First-principles data

Crystal & Symmetry & System & Method & Result & expt. \\
\hline
dinickel germanide & P6$_3$/mmc & uniaxial strain ∥ [0001]: +1% & DFT-PBEsol & mean transverse strain ε$_{trans}$ -0.214 % & - \\
MgZnO2 & Pmn21 & -1% biaxial strain in the (001) plane & DFT-PBEsol & electron band mass 0.27 m0 & - \\
Ga5Te3S2 & I4/mmm & at 1 GPa & PBE+D3(BJ) & mean atomic volume 21.9 Å³ per atom & - \\
NaSn3 & Pm-3m & +2.4% uniaxial strain along [001] & DFT-PBEsol & density 6.120 g/cc; average nearest-neighbor distance ⟨d$_{NN}$⟩ 3.277 Å; minimum distance from Na to its nearest neighbors 3.277 Å; longest Na bond length in the first coordination shell 3.332 Å; mean transverse strain ε$_{trans}$ -0.933 % & - \\
Ir-Al compound IrAl$_3$ & P-6m2 & - & DFT-PBEsol & polycrystalline shear wave velocity 2.167 km s⁻¹; Debye temperature from elastic constants 293.7 K & - \\
AsMnSe$_3$ & C2/m & - & hybrid DFT (HSE06) & calculated electronic band gap 0.00 eV & - \\
lead zirconium tantalum oxide Pb$_2$ZrTaO$_6$ & P4/mmm & P = 8 GPa & DFT (r2SCAN) & mean atomic volume 13.4 Å³ per atom & - \\
tantalum iridium oxide TaIr$_3$O$_8$ & Cmmm & - & DFT-PBE & density of states within about 0.4 eV of the Fermi energy 0.347 states/eV per atom & - \\
copper tin zinc oxide CuSnZn$_2$O$_4$ & C2/m & - & DFT-PBE & length of lattice vector a 11.75 Å; unit-cell parameter b 3.299 Å; lattice constant c 6.310 Å; density 5.882 g/cc; average nearest-neighbor distance ⟨d$_{NN}$⟩ 1.956 Å; lattice angle β of the conventional cell 119.5 ° & - \\
MnFePtNi & Pmmm & +2.4% uniaxial strain along [100] & SevenNet-l3i5 (machine-learned potential) & strain energy 3.755 meV per atom; longitudinal stress in uniaxial tension (+) or compression (−) 4.155 GPa & - \\
moncheite (platinum ditelluride) & - & - & DFT-PBEsol & density 10.30 g/cc; average nearest-neighbor distance ⟨d$_{NN}$⟩ 2.695 Å; length of lattice vector a 4.047 Å; lattice constant c 5.119 Å; Pt-site bond length averaged over the 6 nearest neighbours 2.695 Å & density 10.16 g/cm³ (moncheite), a = 4.018, c = 5.212 Å (CdI2 type) \\
magnesium chromium oxide MgCrO$_3$ & Pm-3m & same cell size and shape as MgVO$_3$ & DFT-PBE & density of states within about 0.2 eV of the Fermi energy 0.736 states/eV per atom; spin polarization near E$_F$ 99.88 %; maximum site-projected spin moment 1.780 μB & - \\